| formula | space group | system | method | remark | result | experimental value |
|---|---|---|---|---|---|---|
| ordered Cd₀.₅Zn₀.₅S₀.₇₅Se₀.₂₅ | #25 | - | HSE06 | - | calculated minimum direct band gap 2.225 eV | - |
| SrScS₂Cl | #12 | - | r2SCAN | - | avg. NN distance at the Sc site (5 neighbors) 2.581 Å | - |
| In₅Sb₃Se₃ | #25 | - | PET-MAD-S 1.6 (machine-learned potential) | without LO-TO splitting | highest phonon wavenumber at q = 0 (without LO–TO splitting) 235 cm⁻¹ | - |
| Y₂NiZn | #38 | - | r2SCAN | without LO-TO splitting | highest phonon wavenumber at q = 0 (without LO–TO splitting) 192 cm⁻¹ | - |
| Mn4Ni4BiSb3 | P-43m | - | PBEsol | - | lowest zone-centre optic mode frequency (negative when imaginary) 91.76 cm⁻¹ | - |
| Sn₄CdSeTe₄ | #160 | - | HSE06 | doubtful: the gap is so narrow that the bands may be inverted | directional harmonic mean hole mass ⟨1/m_h*⟩⁻¹ 0.395 m₀ | - |
| LaTi₂TaO₈ | #119 | - | r2SCAN | - | electron effective mass m* 1.11 m₀ | - |
| ordered Ge₀.₂₅Si₀.₇₅ | #156 | at p = 8 GPa | Tersoff (force field) | - | volume 19 Å^3/atom | - |
| MgIr2 | Fd-3m | - | MACE-MPA-0 (machine-learned potential) | without LO-TO splitting | highest phonon wavenumber at q = 0 (without LO–TO splitting) 236 cm⁻¹ | - |
| Mg₂Cd₄SeSTe₄ | #8 | - | revTPSS | - | electron effective mass m* 0.12 m₀ | - |
| SbSBr | C2/m | - | rVV10 | - | lowest zone-centre optic mode frequency (negative when imaginary) 40.25 cm⁻¹ | - |
| K₂ZnPbO₄ | #10 | at the lattice parameters of K₂CdPbO₄ | HISS+SOC | doubtful: the k-points may have missed a band edge, or a crossing of bands | calculated bandgap 3.2 eV | - |
| BeO | P42/mnm | - | mBJ | - | calculated bandgap 9.3 eV | BeO (wurtzite, P63mc): band gap 10.5 eV (approximate value) |
| ZrNi6Si4 | P-6m2 | - | PBEsol | - | volume 12 Å^3/atom | - |
| ZrMoS₃Te | #156 | at p = 4 GPa | SCAN+rVV10 | doubtful: a missing or small moment may come from starting with too little spin, or none | net spin moment 0.0 μB/atom | - |
| magnesium pyrovanadate | #12 | - | PBEsol | without LO-TO splitting | highest phonon wavenumber at q = 0 (without LO–TO splitting) 911 cm⁻¹ | - |